Calculated properties

Task: estimate the r²SCAN result for Y4Hf2TiSnO14 [C2/m].
Answer: ΔH_f -3.62 eV/atom